Computed values

Calculations on the gas-phase ligand exchange SiH(CH3)3 + SiH4 → SiH2(CH3)2 + SiH3CH3 with ωB97X-D3(BJ) yield a ΔS of reaction at 1 bar and 298 K of 16.8 J/(mol K) and a zero-point energy correction to the reaction enthalpy of 2.9 kJ/mol.
With ωB97X-D3(BJ), we obtain for the formation of CuH(SiHCl₂)(acac) from Cu(acac) and SiH₂Cl₂ via gas-phase oxidative addition (acac: acetylacetonate) (remark: a species has a lower, rearranged form; a species is a high-lying triplet, not what would really form) a ΔS of reaction at 1 bar and 298 K of -139.8 J/(mol K) and a zero-point energy correction to the reaction enthalpy of -4.1 kJ/mol.
With ωB97X-D3(BJ), we obtain for the gas-phase abstraction Rh(MeCp)(chd) + F → Rh(cyclo[CH2CHCHCHCHCH])(MeCp) + HF (chd: 1,3-cyclohexadiene) a ΔS of reaction at 1 bar and 298 K of 29.7 J/(mol K) and a zero-point energy correction to the reaction enthalpy of -11.2 kJ/mol.
Calculations on the gas-phase protolysis Ru(acac)2(CO)2 + HCl → Ru(acac)Cl(CO)2 + Hacac (Hacac: acetylacetone (enol), acac: acetylacetonate) with ωB97X-D3(BJ) yield a ΔS of reaction at 1 bar and 298 K of 64.0 J/(mol K) and a zero-point energy correction to the reaction enthalpy of 9.1 kJ/mol.
With PBE0-D3(BJ), we obtain for the gas-phase reaction La(OMe)3 + NH3 → La(NH2)(OMe)2 + MeOH (remark: not checked against measurements) a reaction entropy ΔSr (298 K, 1 bar) of 17 J/(mol K).
With ωB97X-D3(BJ), we obtain for the homogeneous gas-phase protolytic reaction between WH₃(O)Cl and H₂ producing WH₄(O) and HCl a ΔS of reaction at 1 bar and 298 K of 27.4 J/(mol K) and a zero-point energy correction to the reaction enthalpy of 2.7 kJ/mol.
Calculations on the gas-phase ligand exchange Zn(C2H5)2 + Al(N(CH3)2)3 → Zn(N(CH3)2)(C2H5) + Al(N(CH3)2)2(C2H5) with ωB97X-D3(BJ) yield a ΔS of reaction at 1 bar and 298 K of 27.2 J/(mol K) and a zero-point energy correction to the reaction enthalpy of -1.2 kJ/mol.
Calculations on the gas-phase reaction HF + SiCl(OSiH3)3 → HCl + SiF(OSiH3)3 (second reactant: a molecular model of a chloride; surface modeled: silica) with ωB97X-D3(BJ) yield a ΔS of reaction at 1 bar and 298 K of -7.0 J/(mol K).
With ωB97X-D3(BJ), we obtain for the gas-phase ligand exchange Rh(acac)(cod) + SiH₂I₂ → Rh(cod)I + SiH₂IOC(CH₃)(CHC(CH₃)(O)) (acac: acetylacetonate, cod: 1,5-cyclooctadiene) a ΔS of reaction at 1 bar and 298 K of 26.2 J/(mol K) and a zero-point energy correction to the reaction enthalpy of 1.4 kJ/mol.
Calculations on the gas-phase protolysis Ru(CH3)Cp(CO)2 + HCOOH → Ru(HCOO)Cp(CO)2 + CH4 with ωB97X-D3(BJ) yield a ΔS of reaction at 1 bar and 298 K of -32.6 J/(mol K) and a zero-point energy correction to the reaction enthalpy of -5.6 kJ/mol.
Calculations on the gas-phase ligand exchange Pt(CH3)2(cod) + SiH3N(CH3)2 → Pt(N(CH3)2)(CH3)(cod) + SiH3CH3 (cod: 1,5-cyclooctadiene) with ωB97X-D3(BJ) yield a ΔS of reaction at 1 bar and 298 K of -29.9 J/(mol K) and a zero-point energy correction to the reaction enthalpy of 2.3 kJ/mol.
Calculations on the gas-phase reaction Ba(Me-amd)2 + H2O → Ba(OH)(Me-amd) + HMe-amd (Me-amd: N,N'-dimethylacetamidinato) with PBE0-D3(BJ) (remark: not checked against measurements) yield a reaction entropy ΔSr (298 K, 1 bar) of 41 J/(mol K).
With ωB97X-D3(BJ), we obtain for the gas-phase ligand exchange Ga(CH3)3 + SiCl(CH3)3 → Ga(CH3)2Cl + Si(CH3)4 a ΔS of reaction at 1 bar and 298 K of -13.9 J/(mol K) and a zero-point energy correction to the reaction enthalpy of 3.3 kJ/mol.
Calculations on the gas-phase ligand exchange BH(CH3)2 + BH3 → BH2CH3 + BH2CH3 with ωB97X-D3(BJ) yield a ΔS of reaction at 1 bar and 298 K of 17.7 J/(mol K) and a zero-point energy correction to the reaction enthalpy of 1.9 kJ/mol.
With ωB97X-D3(BJ), we obtain for the homogeneous gas-phase protolytic reaction between SiCl(CH₃)₃ and HBr producing SiBrCl(CH₃)₂ and CH₄ a ΔS of reaction at 1 bar and 298 K of 2.0 J/(mol K) and a zero-point energy correction to the reaction enthalpy of 8.4 kJ/mol.
With ωB97X-D3(BJ), we obtain for the oxidative addition reaction Rh(CH₂CHCH₂)(CO)₂ + Cl₂ → Rh(CH₂CHCH₂)Cl₂(CO)₂ in the gas phase a ΔS of reaction at 1 bar and 298 K of -158.8 J/(mol K) and a zero-point energy correction to the reaction enthalpy of 8.3 kJ/mol.
With PBE0-D3(BJ), we obtain for the gas-phase reaction HfMe(OMe)3 → Hf(OMe)3 + Me (remark: not checked against measurements) a reaction entropy ΔSr (298 K, 1 bar) of 166 J/(mol K).
Calculations on the gas-phase reaction [Sc(SiH3)3]2 → 2 Sc(SiH3)3 with PBE0-D3(BJ) (remark: not checked against measurements) yield a reaction entropy ΔSr (298 K, 1 bar) of 262 J/(mol K).
With ωB97X-D3(BJ), we obtain for the gas-phase protolysis MoH2(EtCp)2 + CH3OH → MoH(CH3O)(EtCp)2 + H2 a ΔS of reaction at 1 bar and 298 K of -74.3 J/(mol K) and a zero-point energy correction to the reaction enthalpy of -15.8 kJ/mol.
With ωB97X-D3(BJ), we obtain for the homogeneous gas-phase protolytic reaction between CrO₂Cl₂ and N₂H₄ producing CrO₂(NH₂NH)Cl and HCl a ΔS of reaction at 1 bar and 298 K of -21.2 J/(mol K) and a zero-point energy correction to the reaction enthalpy of -9.1 kJ/mol.
Calculations on the protolysis reaction WCl₆(g) + (CH₃)₃CNH₂(g) → W((CH₃)₃CNH)Cl₅(g) + HCl(g) with ωB97X-D3(BJ) yield a ΔS of reaction at 1 bar and 298 K of -10.7 J/(mol K) and a zero-point energy correction to the reaction enthalpy of -11.6 kJ/mol.
With ωB97X-D3(BJ), we obtain for the gas-phase protolysis MoO2BrI + HI → MoO2I2 + HBr a ΔS of reaction at 1 bar and 298 K of -6.4 J/(mol K) and a zero-point energy correction to the reaction enthalpy of 1.3 kJ/mol.
Calculations on the gas-phase protolysis Ru(C2H5)Cp(CO)2 + CH3SH → Ru(CH3S)Cp(CO)2 + C2H6 with ωB97X-D3(BJ) yield a ΔS of reaction at 1 bar and 298 K of -14.3 J/(mol K) and a zero-point energy correction to the reaction enthalpy of 5.4 kJ/mol.
With ωB97X-D3(BJ), we obtain for gas-phase ligand exchange between MoH₂Cl₃ and BH₃ to form MoH₃Cl₂ and BH₂Cl a ΔS of reaction at 1 bar and 298 K of 2.7 J/(mol K) and a zero-point energy correction to the reaction enthalpy of 4.6 kJ/mol.
With ωB97X-D3(BJ), we obtain for the gas-phase protolysis MoH(NH2)Cp2 + NH3 → Mo(NH2)2Cp2 + H2 a ΔS of reaction at 1 bar and 298 K of -41.9 J/(mol K) and a zero-point energy correction to the reaction enthalpy of -14.9 kJ/mol.
Calculations on the gas-phase ligand exchange Ru(C2H5)Cp(CO)2 + SiH2I2 → RuCpI(CO)2 + SiH2ICH2CH3 with ωB97X-D3(BJ) yield a ΔS of reaction at 1 bar and 298 K of 10.9 J/(mol K) and a zero-point energy correction to the reaction enthalpy of -0.2 kJ/mol.
Calculations on the homogeneous gas-phase protolytic reaction between MoH(O)₂Cl and H₂ producing MoH₂(O)₂ and HCl with ωB97X-D3(BJ) yield a ΔS of reaction at 1 bar and 298 K of 16.4 J/(mol K) and a zero-point energy correction to the reaction enthalpy of 5.6 kJ/mol.
Calculations on the gas-phase ligand exchange MoF5 + SiH2I2 → MoF4I + SiH2FI with ωB97X-D3(BJ) yield a ΔS of reaction at 1 bar and 298 K of -1.5 J/(mol K) and a zero-point energy correction to the reaction enthalpy of 2.4 kJ/mol.
Calculations on the gas-phase silylation WOF4 + Si2Cl6 → WO(SiCl3)F3 + SiCl3F with ωB97X-D3(BJ) yield a ΔS of reaction at 1 bar and 298 K of 18.5 J/(mol K) and a zero-point energy correction to the reaction enthalpy of 0.4 kJ/mol.
With ωB97X-D3(BJ), we obtain for the gas-phase oxidative addition Rh(MeCp) + HBr → RhH(MeCp)Br a ΔS of reaction at 1 bar and 298 K of -153.5 J/(mol K) and a zero-point energy correction to the reaction enthalpy of 11.2 kJ/mol.
Calculations on the formation of Al(C₂H₄)(C₂H₅)₂ and HF from Al(C₂H₅)₃ and a free F atom via gas-phase abstraction with ωB97X-D3(BJ) yield a ΔS of reaction at 1 bar and 298 K of 10.1 J/(mol K) and a zero-point energy correction to the reaction enthalpy of -7.5 kJ/mol.
Calculations on the gas-phase ligand exchange CrO2Cl2 + AlI3 → CrO2ClI + AlClI2 with ωB97X-D3(BJ) yield a ΔS of reaction at 1 bar and 298 K of 18.7 J/(mol K) and a zero-point energy correction to the reaction enthalpy of -0.3 kJ/mol.